[rVV10] AlPSe3 (space group R3), 2D form, 4-layer-thick film (remark: doubtful): conduction band minimum below the vacuum level = 4.42 eV
[DFT-PBEsol] Hg3STe2 (010) surface (space group Imm2), d_slab = 13.4 Å: conduction band minimum below the vacuum level = 4.72 eV
[DFT (r2SCAN)] Hg5S2Se2Te (space group I-4m2), (100) surface, 6.5 Å film: conduction band minimum below the vacuum level = 4.56 eV
[DFT (LDA)] Sc2S3 (scandium sesquisulfide) (space group Fddd), (010)-oriented surface, d_slab = 5.1 Å: conduction band minimum below the vacuum level = 4.38 eV
[MS1] NaAg2Cl3 (space group I4/mmm), (100) surface, 9.7 Å film: conduction band minimum below the vacuum level = 3.48 eV
[vdW-DF-C09] HgZnTe2 (100) surface (space group Pna21), d_slab = 3.8 Å: conduction band minimum below the vacuum level = 3.60 eV
[HSEsol] Na2ZrCl6 (space group R-3), sheet, 3 layers: conduction band minimum below the vacuum level = 4.00 eV
[DFT-PBEsol] Sc2PBi (space group R-3m), (11-20) surface, 3.8 Å film: conduction band minimum below the vacuum level = 4.11 eV
[HSE03] CsVCl6 (space group C2/m), (010) surface, 6.9 Å film: conduction band minimum below the vacuum level = 5.86 eV
[DFT (r2SCAN)] Mg2NF (110) surface (space group I41/amd), d_slab = 7.4 Å: conduction band minimum below the vacuum level = 3.26 eV
[DFT (LDA)] SnGeTe2 (100) surface (space group Fdd2), d_slab = 19.4 Å: conduction band minimum below the vacuum level = 4.49 eV
[N12] SrCaTe4 (space group P4/nbm), (100) surface, 6.8 Å film: conduction band minimum below the vacuum level = 3.65 eV
[DFT (LDA)] Sn2TeS6 (space group P-31m), 2D form, 4-layer-thick film: conduction band minimum below the vacuum level = 5.14 eV
[vdW-DF2] Rb2CdSbH (010) surface (space group P21/m), d_slab = 9.4 Å: conduction band minimum below the vacuum level = 2.36 eV
[r²SCAN+D3(BJ)] Sb3AsS6 (space group Pmc21), sheet, 2 layers (remark: doubtful): conduction band minimum below the vacuum level = 4.64 eV
[HSE12] CoSnF6 (10-10) surface (space group R-3), d_slab = 6.0 Å: conduction band minimum below the vacuum level = 4.82 eV
[DFT (r2SCAN)] Ga6P5As (10-10) surface (space group P31m), d_slab = 17.4 Å: conduction band minimum below the vacuum level = 3.81 eV
[N12] InCdBr3 (010) surface (space group Pnma), d_slab = 8.1 Å: conduction band minimum below the vacuum level = 2.77 eV
[DFT-PBEsol] Sr2ZnO3 (001) surface (space group C2/c), d_slab = 11.8 Å: conduction band minimum below the vacuum level = 2.36 eV
[hybrid DFT (HSE06)] Rb2CuTaS4 (space group Fddd), (100) surface, 5.5 Å film: conduction band minimum below the vacuum level = 3.20 eV
[DFT-PBEsol] Cd5Se3Te2 (010) surface (space group R3m), d_slab = 4.4 Å: conduction band minimum below the vacuum level = 3.66 eV
[hybrid DFT (HSE06)] CdZnS2 (space group Cm), (010) surface, 5.9 Å film: conduction band minimum below the vacuum level = 3.51 eV
[hybrid DFT (HSE06)] SrCaNI (11-20) surface (space group R-3m), d_slab = 5.8 Å: conduction band minimum below the vacuum level = 2.22 eV
[hybrid DFT (HSE06)] CdO (cadmium(II) oxide), thin film exposing the (10-10) face, thickness ≈ 13 Å, S substituted for the outermost O: conduction band minimum below the vacuum level = 5.77 eV
[r²SCAN+SOC] TaMoSe4 (space group Cm), 2D form, 2-layer-thick film: conduction band minimum below the vacuum level = 5.34 eV
[r²SCAN+D4] InGa3TeSe3 (space group Cm), 2D form, 1L nanosheet (remark: doubtful): conduction band minimum below the vacuum level = 4.00 eV
[rVV10] Sn2WMo2S10 (space group Cm), sheet, 1 layer: conduction band minimum below the vacuum level = 5.66 eV
[MS0] PtSnS (100) surface (space group Pca21), d_slab = 12.2 Å: conduction band minimum below the vacuum level = 4.65 eV
[DFT (r2SCAN)] BaSrCrO4 (100) surface (space group P21/m), d_slab = 11.1 Å: conduction band minimum below the vacuum level = 2.25 eV
[hybrid DFT (HSE06)] SC16 gallium(III) arsenide (001) surface, d_slab = 10.4 Å: conduction band minimum below the vacuum level = 3.91 eV [lab value: GaAs (cubic, F-43m): electron affinity 4.07 eV]
[HISS] Cd3SSe2 (010) surface (space group Cc), d_slab = 12.7 Å: conduction band minimum below the vacuum level = 4.15 eV
[hybrid DFT (HSE06)] In4P3Sb (11-20) surface (space group R3m), d_slab = 8.5 Å: conduction band minimum below the vacuum level = 3.70 eV